Calculated properties

C8H10N14O4 in P-1 | r2SCAN+rVV10 | electron density-of-states effective mass: 8.7 m0 | conduction-band effective DOS at 300 K: 6.5e+20 cm^-3 | energy offset of the second conduction band from the first: 0.62 eV | mh*: 2.1 m0 | hole density-of-states effective mass: 2.4 m0 | valence-band effective DOS at 300 K: 9.3e+19 cm^-3
KPH2S2 in C2/c | r²SCAN | electron density-of-states effective mass: 1.5 m0 | conduction-band effective DOS at 300 K: 4.8e+19 cm^-3 | energy offset of the second conduction band from the first: 0.00 eV | mh*: 3.0 m0 | hole density-of-states effective mass: 7.3 m0 | valence-band effective DOS at 300 K: 5e+20 cm^-3
Na2TlCeI6 in R3 | r2SCAN+U | electron density-of-states effective mass: 26 m0 | conduction-band effective DOS at 300 K: 3.3e+21 cm^-3 | energy of the next same-spin conduction band above the lowest conduction band: 0.00 eV | separation between Ec↑ and Ec↓: 0.89 eV | hole density-of-states effective mass: 19 m0 | valence-band effective DOS at 300 K: 2e+21 cm^-3
C16H11F3N2O3 in P-1 | r2SCAN+rVV10 | electron density-of-states effective mass: 15 m0 | conduction-band effective DOS at 300 K: 1.4e+21 cm^-3 | energy offset of the second conduction band from the first: 0.00 eV | mh*: 17 m0 | hole density-of-states effective mass: 13 m0 | valence-band effective DOS at 300 K: 1.2e+21 cm^-3
Ba2Fe3F10 in P21/c | r2SCAN+U | electron density-of-states effective mass: 2.8 m0 | conduction-band effective DOS at 300 K: 1.2e+20 cm^-3 | energy of the next same-spin conduction band above the lowest conduction band: 0.00 eV | mh*: 41 m0 | hole density-of-states effective mass: 12 m0 | valence-band effective DOS at 300 K: 1.1e+21 cm^-3
paraelectric SbSI in Pnma | r2SCAN+rVV10 | electron density-of-states effective mass: 1.3 m0 | conduction-band effective DOS at 300 K: 3.7e+19 cm^-3 | energy offset of the second conduction band from the first: 0.00 eV | mh*: 0.99 m0 | hole density-of-states effective mass: 4.8 m0 | valence-band effective DOS at 300 K: 2.6e+20 cm^-3
Li2FeSnO4 in C2/c | r2SCAN+U | electron density-of-states effective mass: 0.46 m0 | conduction-band effective DOS at 300 K: 7.8e+18 cm^-3 | energy of the next same-spin conduction band above the lowest conduction band: 1.63 eV | mh*: 48 m0 | hole density-of-states effective mass: 25 m0 | valence-band effective DOS at 300 K: 3.1e+21 cm^-3
CsLuGeSe3 in P21/m | r2SCAN+rVV10 | electron density-of-states effective mass: 1.6 m0 | conduction-band effective DOS at 300 K: 5e+19 cm^-3 | energy offset of the second conduction band from the first: 0.86 eV | mh*: 0.91 m0 | hole density-of-states effective mass: 2.4 m0 | valence-band effective DOS at 300 K: 9.3e+19 cm^-3
FrRb3Au4 in R-3m | r²SCAN | electron density-of-states effective mass: 0.63 m0 | conduction-band effective DOS at 300 K: 1.2e+19 cm^-3 | energy offset of the second conduction band from the first: 2.10 eV | mh*: 0.23 m0 | hole density-of-states effective mass: 0.21 m0 | valence-band effective DOS at 300 K: 2.5e+18 cm^-3
Mg2GeTe4 in Pnma | r2SCAN+rVV10 | electron density-of-states effective mass: 0.56 m0 | conduction-band effective DOS at 300 K: 1e+19 cm^-3 | energy offset of the second conduction band from the first: 0.37 eV | mh*: 1.0 m0 | hole density-of-states effective mass: 1.4 m0 | valence-band effective DOS at 300 K: 4.1e+19 cm^-3
LiUSiO5 in C2/c | r2SCAN+U | electron density-of-states effective mass: 11 m0 | conduction-band effective DOS at 300 K: 9.4e+20 cm^-3 | energy of the next same-spin conduction band above the lowest conduction band: 0.05 eV | hole density-of-states effective mass: 43 m0 | valence-band effective DOS at 300 K: 7e+21 cm^-3 | energy separation to the next valence band of the same spin: 1.12 eV
ZnMn2F6 in P42/mnm | r2SCAN+U | electron density-of-states effective mass: 0.50 m0 | conduction-band effective DOS at 300 K: 9e+18 cm^-3 | energy of the next same-spin conduction band above the lowest conduction band: 1.67 eV | mh*: 4.2 m0 | hole density-of-states effective mass: 23 m0 | valence-band effective DOS at 300 K: 2.8e+21 cm^-3
YbFeTeO6 in P-31c | r2SCAN+U | electron density-of-states effective mass: 6.7 m0 | conduction-band effective DOS at 300 K: 4.4e+20 cm^-3 | energy of the next same-spin conduction band above the lowest conduction band: 0.00 eV | separation between Ec↑ and Ec↓: 1.90 eV | mh*: 2.9 m0 | hole density-of-states effective mass: 3.7 m0
C6H15BrN3NaO3 in P31c | r2SCAN+rVV10 | electron density-of-states effective mass: 0.58 m0 | conduction-band effective DOS at 300 K: 1.1e+19 cm^-3 | energy offset of the second conduction band from the first: 1.08 eV | mh*: 17 m0 | hole density-of-states effective mass: 21 m0 | valence-band effective DOS at 300 K: 2.4e+21 cm^-3
Sr(H2PO4)2 in P1 | r2SCAN+rVV10 | electron density-of-states effective mass: 0.50 m0 | conduction-band effective DOS at 300 K: 9e+18 cm^-3 | energy offset of the second conduction band from the first: 2.17 eV | mh*: 18 m0 | hole density-of-states effective mass: 14 m0 | valence-band effective DOS at 300 K: 1.3e+21 cm^-3
Cs3La2PuTe6 in C2/m | r2SCAN+rVV10 | electron density-of-states effective mass: 12 m0 | conduction-band effective DOS at 300 K: 1.1e+21 cm^-3 | energy of the next same-spin conduction band above the lowest conduction band: 0.00 eV | separation between Ec↑ and Ec↓: 0.67 eV | mh*: 6.2 m0 | hole density-of-states effective mass: 2.4 m0
C11H18N4O2S2 in P-1 | r2SCAN+rVV10 | electron density-of-states effective mass: 11 m0 | conduction-band effective DOS at 300 K: 9.7e+20 cm^-3 | energy offset of the second conduction band from the first: 0.16 eV | mh*: 5.3 m0 | hole density-of-states effective mass: 5.3 m0 | valence-band effective DOS at 300 K: 3e+20 cm^-3
CsK3Zn2Sn2 in Pm | r²SCAN | electron density-of-states effective mass: 1.1 m0 | conduction-band effective DOS at 300 K: 3e+19 cm^-3 | energy offset of the second conduction band from the first: 0.70 eV | mh*: 1.7 m0 | hole density-of-states effective mass: 3.0 m0 | valence-band effective DOS at 300 K: 1.3e+20 cm^-3
Ra2B2O5 in P-1 | r²SCAN | electron density-of-states effective mass: 0.43 m0 | conduction-band effective DOS at 300 K: 7.1e+18 cm^-3 | energy offset of the second conduction band from the first: 1.16 eV | mh*: 3.4 m0 | hole density-of-states effective mass: 3.5 m0 | valence-band effective DOS at 300 K: 1.6e+20 cm^-3
RbAgPtCl6 in P312 | r2SCAN+rVV10 | electron density-of-states effective mass: 9.8 m0 | conduction-band effective DOS at 300 K: 7.7e+20 cm^-3 | energy offset of the second conduction band from the first: 0.04 eV | mh*: 23 m0 | hole density-of-states effective mass: 19 m0 | valence-band effective DOS at 300 K: 2e+21 cm^-3
AgFeO2 in C2/c | r2SCAN+U | electron density-of-states effective mass: 1.3 m0 | conduction-band effective DOS at 300 K: 3.6e+19 cm^-3 | energy of the next same-spin conduction band above the lowest conduction band: 0.08 eV | mh*: 2.0 m0 | hole density-of-states effective mass: 5.4 m0 | valence-band effective DOS at 300 K: 3.2e+20 cm^-3
KGaSb4 in Pnma | r2SCAN+rVV10 | electron density-of-states effective mass: 0.32 m0 | conduction-band effective DOS at 300 K: 4.4e+18 cm^-3 | energy offset of the second conduction band from the first: 0.00 eV | mh*: 0.35 m0 | hole density-of-states effective mass: 0.51 m0 | valence-band effective DOS at 300 K: 9e+18 cm^-3
BaYAgTe2S in Cmcm | r2SCAN+rVV10 | electron density-of-states effective mass: 0.53 m0 | conduction-band effective DOS at 300 K: 9.7e+18 cm^-3 | energy offset of the second conduction band from the first: 0.40 eV | mh*: 0.55 m0 | hole density-of-states effective mass: 0.64 m0 | valence-band effective DOS at 300 K: 1.3e+19 cm^-3
quadruple perovskite DyCu3Fe4O12 | r2SCAN+U | electron density-of-states effective mass: 28 m0 | conduction-band effective DOS at 300 K: 3.7e+21 cm^-3 | energy of the next same-spin conduction band above the lowest conduction band: 0.00 eV | mh*: 2.3 m0 | hole density-of-states effective mass: 4.6 m0 | valence-band effective DOS at 300 K: 2.5e+20 cm^-3
LaBiOS2 in P4/nmm | r2SCAN+rVV10 | electron density-of-states effective mass: 1.2 m0 | conduction-band effective DOS at 300 K: 3.1e+19 cm^-3 | energy offset of the second conduction band from the first: 0.00 eV | mh*: 0.24 m0 | hole density-of-states effective mass: 1.2 m0 | valence-band effective DOS at 300 K: 3.2e+19 cm^-3
C10H12N4O4 in P21 | r2SCAN+rVV10 | electron density-of-states effective mass: 10 m0 | conduction-band effective DOS at 300 K: 8.3e+20 cm^-3 | energy offset of the second conduction band from the first: 0.00 eV | mh*: 9.2 m0 | hole density-of-states effective mass: 7.4 m0 | valence-band effective DOS at 300 K: 5e+20 cm^-3
CsGaTiO4 in Cm | r²SCAN | electron density-of-states effective mass: 15 m0 | conduction-band effective DOS at 300 K: 1.5e+21 cm^-3 | energy offset of the second conduction band from the first: 0.04 eV | mh*: 22 m0 | hole density-of-states effective mass: 15 m0 | valence-band effective DOS at 300 K: 1.5e+21 cm^-3
C12H10ClN3O4 in P-1 | r2SCAN+rVV10 | electron density-of-states effective mass: 9.7 m0 | conduction-band effective DOS at 300 K: 7.6e+20 cm^-3 | energy offset of the second conduction band from the first: 0.06 eV | mh*: 5.8 m0 | hole density-of-states effective mass: 7.3 m0 | valence-band effective DOS at 300 K: 5e+20 cm^-3
Sr4CoSbO8 in Cmmm | r2SCAN+U | electron density-of-states effective mass: 11 m0 | conduction-band effective DOS at 300 K: 9.8e+20 cm^-3 | energy of the next same-spin conduction band above the lowest conduction band: 0.00 eV | mh*: 6.2 m0 | hole density-of-states effective mass: 7.6 m0 | valence-band effective DOS at 300 K: 5.2e+20 cm^-3
C12H18O5 in Pc | r2SCAN+rVV10 | electron density-of-states effective mass: 7.5 m0 | conduction-band effective DOS at 300 K: 5.2e+20 cm^-3 | energy offset of the second conduction band from the first: 0.01 eV | mh*: 6.3 m0 | hole density-of-states effective mass: 6.2 m0 | valence-band effective DOS at 300 K: 3.9e+20 cm^-3
FrReF8 in P4/nmm | r²SCAN | electron density-of-states effective mass: 18 m0 | conduction-band effective DOS at 300 K: 2e+21 cm^-3 | energy offset of the second conduction band from the first: 0.00 eV | hole density-of-states effective mass: 46 m0 | valence-band effective DOS at 300 K: 7.8e+21 cm^-3 | energy separation between the two highest valence bands: 0.00 eV
Ca3As4 in Fdd2 | r2SCAN+rVV10 | electron density-of-states effective mass: 0.38 m0 | conduction-band effective DOS at 300 K: 6e+18 cm^-3 | energy offset of the second conduction band from the first: 0.12 eV | mh*: 1.3 m0 | hole density-of-states effective mass: 2.8 m0 | valence-band effective DOS at 300 K: 1.2e+20 cm^-3